Computed values

HSE06 predicts that a nearest-neighbor V(C)–P(C) pair in 4H-SiC (on the hexagonal site of C and the quasi-cubic site of C, net spin 0 μB at charge +1 and 1 μB at charge 0) (remark: one charge is never the lowest (negative U); such barriers missed their lab check, and real ones can be far lower) has a ΔEb for e⁻ capture (Marcus), initial charge state +1 of 0.03 eV and a Marcus activation energy for hole capture by the defect in charge state 0 of 1.25 eV.
optB88-vdW//rev-vdW-DF2 predicts that chd adsorbed on Ru(0001) precovered with 1.9 (MeCp) per nm² (1.59 nm² cell, chd: 1,3-cyclohexadiene) (remark: the same calculation in rev-vdW-DF2 missed its lab check on clean surfaces; the clean surface's cell may differ in width) has a change in adsorption energy relative to the clean surface (positive = weaker binding) of 0.32 eV.
DD-PBE0 on HSE06 geometries gives As on N's site next to Ca on Ga's site in wurtzite GaN (space group P63mc) (charge +2, spin 1/2, about C1 symmetry, nucleus: Ca with 6 N at 2.17 to 2.65 Å and 2 Ga at 2.55 to 2.66 Å, part of the defect, 2.76 Å from the atom with the most spin) (remark: the isotropic part lacks core polarization) an isotropic hyperfine coupling constant a_iso of ⁴³Ca of -6.17 MHz and an anisotropic ⁴³Ca hyperfine constant b (A∥ = a + 2b) of 0.28 MHz.
RPBE//rev-vdW-DF2 gives the reaction CCHCHCO* → CCHCHC* + O* on Pt(111) (remark: not checked against measurements) a ΔE of reaction with adsorbates at infinite separation of 1.40 eV.
PBEsol + non-self-consistent spin-orbit coupling on rescaled r²SCAN geometries gives a freestanding (010) thin film (t = 0.99 nm) of ZrSi₂ (space group Cmcm, no. 63) (6 atomic layers, both faces Si-terminated and cut 2.14 Å above the next Zr layer, 300 K, current along [001]) (remark: not checked against measurements) a ballistic electrical conductance per unit width with a rigid -0.2 eV shift of the Fermi level of 10.5 G₀/nm, a ballistic electrical conductance per unit width with a rigid -0.1 eV shift of the Fermi level of 11.1 G₀/nm, a ballistic electrical conductance per unit width with a rigid +0.1 eV shift of the Fermi level of 8.54 G₀/nm and a ballistic electrical conductance per unit width with a rigid +0.2 eV shift of the Fermi level of 7.17 G₀/nm.
LAK on r²SCAN geometries predicts that an O atom (bonded to 1 Ga and 3 Zn at 1.84 to 2.09 Å) in non-crystalline Ga-Zn oxide of metal composition Ga:Zn = 1:2 (defect-free, quenched sample 7) (remark: such values missed their lab check; a learned potential made the glass) has a NQCC C_Q for ¹⁷O of 3.31 MHz.
a mean-field microkinetic model on r²SCAN+rVV10//rev-vdW-DF2 (worse than guessing on published processes) predicts that a thermal ZrCl₄/Al(CH₃)₃/H₂ ALD process for ZrAl₃ on the Al-terminated (110) face of D0₂₃-type ZrAl₃ (doses: 10 Pa for 2 s then 100 Pa for 10 s then 100 Pa for 10 s, with 5 s purges) (remark: this model missed its lab check; saturation is unsure, as dense layers rebuild the surface; no growth of ZrAl3, with solid ZrC favoured; that may be false, as this functional puts deposition too far uphill) has a net areal density of Al atoms added per cycle at 100 °C of 0.00 atoms/nm² and a net areal density of Zr atoms added per cycle at 100 °C of 0.00 atoms/nm².
HSE06 gives Pd(Ga) in cubic GaP (charge 0, spin 3/2, about Td symmetry, nucleus: P with 4 Ga at 2.36 to 2.37 Å, 5.94 Å from the atom with the most spin, mean of 12 alike) (remark: the ground state is unsure; the isotropic part lacks core polarization) a ³¹P HFC Axx (principal value of smallest magnitude) of 10.3 MHz, a median-magnitude eigenvalue of A(³¹P) of 10.5 MHz and a ³¹P principal hyperfine coupling constant (largest in magnitude) of 22.2 MHz.